{"compound": "(100)-oriented cubic BaOsGa3 surface", "space_group": "Pm-3m, cubic", "method": "DFT-r2SCAN", "vacuum work function [eV]": 2.7}